crystal; space group; method; remark; result
Pt4SeS3; P-4m2; r2SCAN meta-GGA; signs depend on the cell's orientation; "piezoelectric polarisation per unit strain, e15 -0.07 C/m²; piezoelectric polarisation per unit strain, e31 0.02 C/m²"
CaO12S3Ti; R3c, #161; r2SCAN meta-GGA; signs depend on the cell's orientation; "piezoelectric polarisation per unit strain, e15 0.12 C/m²; piezoelectric polarisation per unit strain, e22 0.17 C/m²; piezoelectric polarisation per unit strain, e31 0.19 C/m²; piezoelectric polarisation per unit strain, e33 0.29 C/m²"
FeNd4OS6; P6_3mc, #186; r2SCAN and HSE06; signs depend on the cell's orientation; "piezoelectric polarisation per unit strain, e15 -0.45 C/m²; piezoelectric polarisation per unit strain, e31 -0.14 C/m²; piezoelectric polarisation per unit strain, e33 -0.44 C/m²"
Cu2ZnZrS4 (copper zinc zirconium sulfide); I-42m, #121; r2SCAN meta-GGA; signs depend on the cell's orientation; "piezoelectric polarisation per unit strain, e14 0.13 C/m²; piezoelectric polarisation per unit strain, e36 0.15 C/m²"